formula  space group  system  method  lowest energy found relative to the nearest-neighbour configuration for defects 4.54 Å apart in charge state -1 [eV]
monoclinic HfO2  P21/c  Sn on Hf's site next to Y on Hf's site  r2SCAN  0.07